In4Cu4Bi3Sb (P-43m) by PET-OMat-S (machine-learned potential) → largest normal-mode wavenumber at the simulation cell's Brillouin-zone center 130.8 cm-1, mixing energy relative to InCuSb and InCuBi in the F-43m structure -0.051 meV atom⁻¹